Computed values

At the HSE06-D3(BJ)//r2SCAN+rVV10 level, the etch step (*O)3SiF + CF4(g) → (*O)2SiF2 + *OCF3 (CF4 breaking the Si-O back bond) on amorphous SiO2 with 4.1 F per nm² (at the Si that starts bonded to F at 1.56, O at 1.61, O at 1.62 and O at 1.64 Å, whose 1.64 Å bond breaks, 1.45 nm² cell) (remark: not checked against measurements; one patch of a glass that a learned potential made; one site of one small amorphous model; the surface is metastable, as it has a lower form) shows a pre-reaction adsorption energy (negative = favorable) of -0.23 eV and a ΔE_rxn from isolated reactants to product of -1.28 eV.